Computed values

r2SCAN gives Ca on La's site next to F on O's site in rhombohedral LaAlO3 (space group R-3c) a binding energy (positive if they attract) (Ca_La(-1) + F_O(+1) → Ca_La–F_O(0)) of 0.26 eV.